formula & symmetry & system & measured & functional & result \\
\hline
monoclinic lutetium bismuth oxide (LuBiO$_4$) & P2/c & - & - & DFT (r2SCAN) & calculated density 9.82 g/cm^3; energy relative to the most stable decomposition products -19 meV atom⁻¹; E$_{coh}$ 5.18 eV atom⁻¹ \\
tetragonal bismuth zinc oxide (Bi$_2$ZnO$_6$) & P4$_2$/mnm & - & - & DFT (r2SCAN) & calculated density 8.35 g/cm^3; E$_{coh}$ 3.62 eV atom⁻¹; electronic DOS g(E$_F$) 0.037 per eV per atom \\
hexagonal sodium molybdenum sulfide (NaMo$_3$S$_3$) & P6$_3$/m & - & - & DFT (r2SCAN) & calculated density 4.96 g/cm^3; energy relative to the most stable decomposition products 10 meV atom⁻¹; E$_{coh}$ 4.69 eV atom⁻¹ \\
orthorhombic rubidium peroxide & Immm & spin-restricted & Rb2O2 (orthorhombic, Immm): density = 3.8 g/cm³ (298 K) & r2SCAN+U & calculated density 3.81 g/cm^3 \\
monoclinic calcium tantalum nitride (Ca$_2$TaN$_3$) & C2/c & - & - & DFT (r2SCAN) & calculated density 5.32 g/cm^3; energy relative to the most stable decomposition products 81 meV atom⁻¹; E$_{coh}$ 5.81 eV atom⁻¹ \\
monoclinic magnesium niobium nitride (Mg$_2$NbN$_3$) & C2/c & - & - & DFT (r2SCAN) & calculated density 4.88 g/cm^3; energy relative to the most stable decomposition products 17 meV atom⁻¹; E$_{coh}$ 5.26 eV atom⁻¹ \\
Na2ZnO2 & P21/c & - & - & DFT (r2SCAN) & calculated density 3.65 g/cm^3; energy relative to the most stable decomposition products 37 meV atom⁻¹; E$_{coh}$ 3.36 eV atom⁻¹ \\
tetragonal bismuth scandium oxide (BiScO$_4$) & P$\bar{4}$2$_1$m & - & - & DFT (r2SCAN) & calculated density 6.80 g/cm^3; energy relative to the most stable decomposition products 42 meV atom⁻¹; E$_{coh}$ 5.04 eV atom⁻¹ \\
tetragonal Sc$_2$Ir$_5$SiB$_2$ & P4/mbm & - & - & DFT (r2SCAN) & calculated density 13.94 g/cm^3; energy relative to the most stable decomposition products -24 meV atom⁻¹; E$_{coh}$ 7.00 eV atom⁻¹; electronic DOS g(E$_F$) 0.24 per eV per atom \\
ZnSc2O4 & Fd-3m & - & - & DFT (r2SCAN) & calculated density 4.38 g/cm^3; energy relative to the most stable decomposition products 40 meV atom⁻¹; E$_{coh}$ 6.15 eV atom⁻¹ \\
triclinic ErPSe$_4$ & P$\bar{1}$ & - & - & r2SCAN+D4 & calculated density 5.28 g/cm^3; energy relative to the most stable decomposition products -36 meV atom⁻¹ \\
tetragonal lithium platinum germanide (Li$_2$PtGe$_2$) & I4$_1$/amd & - & - & DFT (r2SCAN) & calculated density 7.41 g/cm^3; energy relative to the most stable decomposition products 8 meV atom⁻¹; E$_{coh}$ 3.85 eV atom⁻¹; electronic DOS g(E$_F$) 0.29 per eV per atom \\
orthorhombic lanthanum niobium nitride (LaNbN$_2$) & Pnma & - & - & DFT (r2SCAN) & calculated density 7.64 g/cm^3; energy relative to the most stable decomposition products 10 meV atom⁻¹; E$_{coh}$ 6.43 eV atom⁻¹; electronic DOS g(E$_F$) 0.30 per eV per atom \\
ZnPbSb2 & I-42d & - & - & r2SCAN+rVV10 & calculated density 6.61 g/cm^3; energy relative to the most stable decomposition products 68 meV atom⁻¹; E$_{coh}$ 2.58 eV atom⁻¹; electronic DOS g(E$_F$) 0.07 per eV per atom \\
Cu3AsSe4 & I-42m & - & density = 5.74 g/cm³ (298 K, pycnometric) & DFT (r2SCAN) & calculated density 5.64 g/cm^3; energy relative to the most stable decomposition products -17 meV atom⁻¹; E$_{coh}$ 3.28 eV atom⁻¹; electronic DOS g(E$_F$) 0.23 per eV per atom \\
orthorhombic Lu-Ni-Sn compound LuNi$_5$Sn & Pnma & - & - & r2SCAN+rVV10 & calculated density 10.30 g/cm^3; energy relative to the most stable decomposition products -8 meV atom⁻¹; E$_{coh}$ 5.00 eV atom⁻¹; electronic DOS g(E$_F$) 0.82 per eV per atom \\